* Mo-doped Ir Σ5 (310)[001] symmetric tilt grain boundary (fcc), one solute atom per 0.94 nm²: RPBE (remark: only its sign in r2SCAN was checked against measurements) Rice-Wang change in the work of separation per solute atom (negative if embrittling) (solute at its most stable site on either fracture surface) 0.01 eV
* monoclinic HfO2, H_i–Mg_Hf, charge 0, spin 1/2, about C1 symmetry, nucleus: O with 1 H at 1.69 Å, 2 Hf at 2.06 to 2.10 Å and 1 Mg at 2.11 Å, 2.7 Å from the atom with the most spin: r2SCAN on HSE06 geometries (remark: this charge is never the stable one; in a test radical the isotropic part was over 25% off the all-electron value) isotropic ¹⁷O hyperfine coupling a -9.87 MHz, axial ¹⁷O hyperfine coupling b (A∥ = a + 2b) -7.10 MHz
* Σ17 (410)[001] symmetric tilt grain boundary in fluorite CoSi2: r²SCAN (remark: may include another fault beside the boundary; a lower structure may exist) radius of the largest interstitial hole, to the nearest nucleus 2.37 Å
* decomposition of SiH2F2* into SiH2F* and F* over the Mo/Si-terminated (110) facet of MoSi2 in its tetragonal phase: harmonic transition-state theory on optB88-vdW//rev-vdW-DF2 (remark: the same calculation in rev-vdW-DF2 missed its lab check on barriers; it probably has a faster way to split) log10 of the forward rate constant in s⁻¹ (200 °C) 5.0, log10 of the forward rate constant in s⁻¹ (300 °C) 6.4, log10 of the forward rate constant in s⁻¹ (400 °C) 7.4, log10 of the backward rate constant in s⁻¹ (300 °C, per site at unit coverages) 9.5, log10 of the reaction probability per collision from the gas (300 °C) -0.3
* cubic Mo (space group Im-3m), substitutional-interstitial Al-C pair (Al on the Mo site), 108-site supercell: PBEsol on rescaled r2SCAN geometries (remark: not checked against measurements; the interaction reaches far, so further shells and periodic images may matter; only an order of magnitude, with no vibrational entropy) log10 of the equilibrium pairing constant (the pairs' concentration over the product of the lone atoms', all per host atom, in dilute solution at 100 °C) 5.8, log10 of the equilibrium pairing constant (the pairs' concentration over the product of the lone atoms', all per host atom, in dilute solution at 400 °C) 3.4
* gaseous C6H5Br, name: bromobenzene: ωB97M-V//ωB97X-D3(BJ) Br 4p share of the extra electron's orbital in the relaxed anion 47 %, C 2p share of the extra electron's orbital in the relaxed anion 37 %, C 2s share of the extra electron's orbital in the relaxed anion 10 %, root-mean-square radius of the extra electron's orbital in the relaxed anion 2.0 Å
* amorphous gallium zinc oxide with an atomic Ga:Zn ratio of 2:1, Ga atom (neighbours O at 1.82, 1.83, 1.86 and 1.93 Å; nearest metal Ga at 3.03 Å; 4.93 Å from the defect) at an O vacancy (charge +1; the missing O was bonded to 2 Ga and 1 Zn; nearest metals Ga at 1.9 Å, Zn at 2.0 Å, Ga at 2.2 Å, Ga at 3.2 Å and Ga at 3.5 Å): r²SCAN (remark: not checked against measurements; a learned potential made the glass; this method's Ga and In couplings were 30 to 70% too small in two measured radicals; the isotropic part lacks core polarization; this form is never the stable one in HSE06) isotropic ⁶⁹Ga hyperfine coupling 51.1 MHz, principal ⁶⁹Ga hyperfine value (smallest in size) 49.1 MHz, principal ⁶⁹Ga hyperfine value (middle in size) 49.8 MHz, principal ⁶⁹Ga hyperfine value (largest in size) 54.4 MHz
* single copper adatom on Ta(110) whose surface layer is a quarter Pd: transition-state theory on RPBE with r2SCAN+rVV10's prefactor (remark: not checked against measurements; the added element's arrangement is assumed) rate per path of hopping in the easiest direction (25 °C) 140000 s⁻¹, rate per path of hopping in the easiest direction (100 °C) 4e+06 s⁻¹, rate per path of hopping in the easiest direction (250 °C) 1.7e+08 s⁻¹, rate per path of hopping in the easiest direction (400 °C) 1.4e+09 s⁻¹
* the aqueous cleavage of the Si-Si bond of Si(OH)3-SiH3 (a cluster model of silicon) by HF2⁻ with NH4⁺, 3 further explicit waters, etchant at 1 mol/L, its parts already together, associative path: B3LYP-D4/C-PCM (remark: this method missed its lab check) Gibbs energy rise at 25 °C (between the two points that set ωB97M-V's barrier) 101.6 kJ/mol
* magnesium- and silicon-codoped wurtzite GaN, with 8.33% and 8.33% of cation sites occupied, respectively, stress-free, one quasi-random Ga40Mg4Si4N48 cell, lowest unconstrained path found for polarization reversal in 48 formula units: r2SCAN+rVV10 (remark: not checked against measurements) switching barrier 106.5 meV per formula unit
* gaseous PClBr2, name: dibromochlorophosphine: binary-encounter-Bethe (BEB) theory on Hartree-Fock orbitals with an ωB97M-V threshold (remark: not checked against measurements) peak total electron-impact ionization cross section 13.7 Å², electron energy at the peak of the ionization cross section 64 eV
* the gas-phase dissociative ionization e⁻ + CoI2 → CoI⁺ + I + 2 e⁻: B2GP-PLYP-D3(BJ)//ωB97X-D3(BJ) (remark: not checked against measurements; includes a large, rough spin-orbit shift) thermochemical threshold energy at 0 K 11.22 eV
* reaction CHC* → CH* + C* on Ru(0001) precovered with 3.9 CO per nm², 1.02 nm² cell: rev-vdW-DF2 (remark: not checked against measurements) reaction energy (each species adsorbed separately) -0.12 eV
* clean (100)-oriented TiN surface, dicarbonyl(methylcyclopentadienyl)(nitrosyl)molybdenum adsorbed on a full inhibitor layer of acetylacetone (enol) (bound by Hacac → C5H7O2* + ½ H2; 3.4 per nm²), 1.78 nm² cell, gas at 10 Pa: transition-state theory on optB88-vdW//r2SCAN+rVV10 (remark: not checked against measurements; its electronic state is in doubt; with estimated vibrations) log10 of the equilibrium fractional coverage by the intact molecule, ignoring reactions (250 °C) -8.3
* amorphous multicomponent oxide with In, Ga and Zn cations in a mole ratio of 4:1:1, O atom (bonded to 3 In and 1 Ga; to 2 In and 1 Ga without the defect; 2.59 Å from the defect) at interstitial H (charge -1; as H on metal; nearest metals In at 1.9 Å, In at 2.0 Å, Ga at 2.8 Å, In at 3.0 Å and In at 3.1 Å): HSE06 on r2SCAN geometries (remark: such values missed their lab check; a learned potential made the glass; usually not the lowest form at this charge) quadrupole coupling C_Q of ¹⁷O 3.97 MHz
* bixbyite In2O3 (space group Ia-3), O_i–W_In, charge +3, on the In site with 6 O at 2.13 to 2.23 Å, atom: In with 6 O at 2.08 to 2.39 Å, 3.4 Å from the defect: HSE06 ΔSCF on r2SCAN geometries (remark: such values missed their lab check, which had only other elements) core-level In 3d binding-energy shift (relative to the same site in the perfect crystal) 1.30 eV, core-level In 3d binding-energy shift (relative to the mean over In's sites in the perfect crystal) 1.32 eV
* SnO⁻ formation by electron attachment to gas-phase SnOI with loss of a neutral iodine atom: CCSD(T)//ωB97X-D3(BJ) (remark: not checked against measurements) thermochemical threshold energy at 0 K -0.10 eV
* few-layer MoS2 (N = 3, stacking order AbA BcB AbA), sites lettered from the bottom, anions in capitals, in an applied vertical field D/ε0, positive upward, atoms held fixed: rev-vdW-DF2 (remark: not checked against measurements) out-of-plane electronic polarizability per area over ε0 (slope of the potential step against the field) 15.69 Å
* the gas-phase reaction TaCl4(NEtMe) → TaCl3(NEtMe) + Cl: r2SCAN-D4//PBE0-D3(BJ) bond dissociation enthalpy at 298 K 374.3 kJ/mol
* 4-cation-layer CeO2(110) slab (fluorite, Fm-3m) in vacuum, bare: HSE06 on r2SCAN+rVV10 geometries (remark: not checked against measurements) surface energy (mean of both faces) 1.1 J/m2, energy relative to the bulk cubic (fluorite, Fm-3m) phase 729.0 meV per cation, magnitude of the difference between its faces' vacuum levels 0.00 eV
* wurtzite AlN (space group P63mc), N on Al's site, net spin 1 μB at charge -1 and 2 μB at charge -2: DD-r2SCAN mass-weighted displacement ΔQ between the charge states (-1/-2) 5.02 amu^½ Å, largest displacement of an atom between the charge states (-1/-2) 0.97 Å
* gas-phase reaction Pt(dmae)2 → Pt(dmae) + dmae, dmae: 2-dimethylaminoethoxo: PBE0-D3(BJ) Pt-O distance to the leaving ligand in the reactant 2.004 Å, Pt-N distance to the leaving ligand in the reactant 2.047 Å, total Wiberg-Mayer bond order to the leaving ligand 0.91, Bader charge on the leaving ligand in the reactant -0.39 e, electronic dissociation energy to unrelaxed fragments 558 kJ/mol
* two-atom system of uncharged Be and V in free space, lowest electronic state found, head-on collision, by centre-of-mass energy: scalar-relativistic r2SCAN (remark: not checked against measurements; r2SCAN's free V atom has a configuration that isn't the lowest in CCSD(T)) distance of closest approach (at 1 eV) 1.659 Å, distance of closest approach (at 3 eV) 1.472 Å, distance of closest approach (at 10 eV) 1.147 Å, distance of closest approach (at 30 eV) 0.902 Å, distance of closest approach (at 100 eV) 0.672 Å
* gaseous MnI3, name: manganese triiodide: ωB97M-V without VV10//ωB97X-D3(BJ) (remark: not checked against measurements; spin-contaminated) mean static electronic polarizability 22.0 Å³